Computed values

Crystal, Space group, Case, Theory, Remark, Result, experimental value
the reaction CH3C(CH2)OH* + O* → CH3C(CH)OH* + OH* on Ru(0001), -, -, harmonic transition-state theory on rev-vdW-DF2, this method missed its lab check on barriers, "log10(k_f/s⁻¹) at 200 °C, per site at unit coverages 0.1; log10(k_f/s⁻¹) at 300 °C, per site at unit coverages 2.4; log10(k_f/s⁻¹) at 400 °C, per site at unit coverages 4.0; lg(k_rev/s⁻¹) at 300 °C, site-normalised, unit coverages 4.5", -
α-quartz silica, -, "point defect F_O, q = -1, point group C1", r2SCAN meta-GGA, -, F-Si bond distance at the defect site 1.710 Å; total spin magnetic moment 0 μ_B, -
TiN, Fm-3m, "(153) surface, unreconstructed, vicinal to N-ended (111), lowest-energy edge termination in PBEsol at midway chemical potentials, whose least coordinated atom is N with 3 neighbours, with 1 fewer N atom per period than the crystal and its terraces would have", RPBE on rescaled PBEsol geometries, not checked against measurements, work function Φ 3.6 eV, TiN (Fm-3m): work function = 3.75 eV
wurtzite AlN co-doped with Mg (16.7% of cation sites) and Ta (8.33% of cation sites), -, "(0001) film, -2% biaxial strain, one Al36Mg8Ta4N48 SQS", r²SCAN+rVV10, -, "cell volume divided by the number of cation sites 21.44 Å3; ratio of the c to the a lattice parameter 1.636; average internal structural parameter u 0.3778; average in-plane stress (positive = tensile, negative = compressive) -8.4 GPa", -